orthorhombic ZnTiO3 (Pnma)
functional: r2SCAN meta-GGA
Debye temperature from elastic constants: 678.6 K

rhombohedral Co3Al2Se6 (R3), magnetic ordering: UUD
functional: GGA-PBEsol
mean nearest-neighbor separation: 2.304 Å

orthorhombic Cr4CoNiB4 (Pmmm), -1% equibiaxial strain in (100)
functional: r2SCAN meta-GGA
distance from Co to its farthest first-shell neighbor: 1.989 Å
strain along the (100) plane normal: 0.943 %

monoclinic FeNi8Cu2 (C2/m)
functional: MACE-MPA-0 (machine-learned potential)
formation energy from the elements: -0.01 eV/atom

trigonal HfTe2 (P-3m1)
functional: PET-OMAD-S (machine-learned potential)
cell volume per atom: 29.0 Å3/atom

orthorhombic LiCuAg3Zn4 (Imm2), +1.5% equibiaxial strain in (010)
functional: r2SCAN meta-GGA
calculated band-gap energy: 0.00 eV

orthorhombic BaPdS2 (Cmcm), -1% equibiaxial strain in (001)
functional: DFT-LDA
CBM effective mass: 0.56 m_0

triclinic K2SrZn2Se3S (P-1)
functional: SevenNet-0 (machine-learned potential)
aggregate shear-wave velocity V_S: 1.643 km/s
Debye temperature from elastic constants: 179.2 K

tetragonal YC2, uniaxially strained by +2% along [110], zero transverse strain
functional: PBEsol+SOC
density of states N(E) averaged over approximately E_F ± 0.2 eV: 0.251 states/eV per atom
average v_F: 9.378 10⁵ m/s
strain energy: 3.565 meV atom⁻¹
σ_uniaxial (tensile > 0): 4.157 GPa

trigonal HfPtSe2Te2 (P-3m1)
functional: rev-vdW-DF2
formation energy from the elements: -0.58 eV/atom

trigonal In2Ga3Al3As8 (P3m1), P3m1 chemical order, 20% hetero-pairs
functional: MGGAC
calculated smallest direct gap: 1.562 eV

CH3F2NOS (P-1), +2% biaxial strain in the (100) plane, other dimensions held
functional: MACE-MPA-0+D3(BJ) (machine-learned potential)
remark: doubtful: it relaxed to a cell whose proportions differ from the given one's by over 8%
strain energy: 0.839 meV atom⁻¹
mean biaxial stress (tension positive): 0.502 GPa